Computed values

compound	case	theory	Bader charge of the Ir atom (defect charge +2) [e]	Bader charge of the Ir atom (defect charge -1) [e]	Bader charge of the Ir atom (defect charge -2) [e]
zinc telluride (ZnTe)	iridium-for-zinc substitution	r2SCAN+rVV10	-0.23	-0.36	-0.59